Calculated properties

Crystal & System & Theory & Remark & TS bond length of the reacting H–Cl pair [Å] & TS bond length of the reacting Hf–O pair [Å] & TS bond length of the reacting O–H pair [Å] & TS bond length of the reacting Hf–Cl pair [Å] \\
\hline
amorphous SiO2 film surface with an areal OH density of 4.1/nm² & reaction O-H* + HfCl4 → O-HfCl3* + HCl at a full inhibitor layer of (dimethylamino)trimethylsilane (bound by SiMe3(NMe2) + H* → SiC3H9* + C2H7N; 2.8 per nm²), 1.45 nm² cell & r2SCAN+rVV10 & one patch of a glass that a learned potential made; the slab has a lower form & 1.36 & 2.05 & 1.55 & 2.87 \\